formula	space group	system	theory	remark	mean electron mass [m_e]
AlGa$_{2}$InSb$_{4}$	Aem2	-	r2SCAN meta-GGA	-	0.04
hexagonal BN	-	uniaxial strain ε = -1.2% along [1$\bar{1}$00]	r²SCAN+rVV10	-	0.54
BeCd$_{3}$S$_{3}$Te	Amm2	-	DFT (PBEsol)	-	0.15
C6H6INO	P21	-	DFT-LDA	doubtful	6.66